amorphous InGaZnO4 (a-InGaZnO4), O atom (bonded to 3 Ga; 2.99 Å from the defect) at an O vacancy holding one H (charge -1; as H on metal; the missing O was bonded to 2 In, 1 Ga and 1 Zn; nearest metals In at 1.6 Å, In at 2.0 Å, Zn at 2.2 Å, Ga at 3.3 Å and Ga at 3.4 Å) / r²SCAN (remark: such values missed their lab check; a learned potential made the glass; metals trap two of the electrons, and in HSE06 such forms are almost never as stable as charge +1) / C_Q(¹⁷O) 5.78 MHz / ηQ 0.33